DFT results

With r2SCAN meta-GGA, we obtain for the (011) surface of Ir4ZnB3 (Pmmm) (ending in Ir over B, Ir, B, Ir and B) a workfunction of 4.94 eV.
Calculations on As replacing Si complexed with O replacing C in 4H-SiC with HSE06 hybrid DFT (remark: shallow levels aren't counted) yield a highest stable charge state of 3 e and a lowest stable charge state q$_{min}$ of 1 e.